Calculations on a (010)-oriented surface of monoclinic Ba3Ge2Zn4 (#12) (8.8 Å thick layer) with PET-OMAD-S (machine-learned potential) yield a surface energy of 0.7 J/m².

With LDA, we obtain for a (100)-oriented surface of tetragonal BaIrZr (#129) (11.7 Å thick layer) (remark: doubtful: it includes the strain energy of another functional's geometry) a surface energy of 1.2 J/m².

Calculations on a (110)-oriented surface of monoclinic In3Pd7 (#12) (7.8 Å thick layer) with LDA (remark: doubtful: it includes the strain energy of another functional's geometry) yield a surface energy of 1.8 J/m².

Calculations on a (100)-oriented surface of orthorhombic N3TaZn2 (#36) (4.9 Å thick layer) with SCAN+rVV10 (remark: doubtful: it includes the strain energy of another functional's geometry) yield a surface energy of 1.3 J/m².